DFT results

## RaB2SnO6 [R-3], Zr substituting for Sn, 1 in 7
r²SCAN+rVV10+SOC results
remark: doubtful: it includes the strain energy of another functional's geometry
ΔE_sub: -5.68 eV

## Y₈Sb₃Te₄ [C2/m], point defect Nb_Sb (site 1 of 2), substituted fraction x = 1/6
PBEsol results
ΔE_sub: 4.57 eV

## MnGa₄ [R3̄m], point defect Ru_Mn, substituted fraction x = 1/6
MACE-MPA-0 (machine-learned potential) results
ΔE_sub: -0.42 eV

## In₂AlAs₃ [C222₁], point defect Si_As (next to 2 Al and 2 In), substituted fraction x = 1/12
HSE06 results
ΔE_sub: 2.27 eV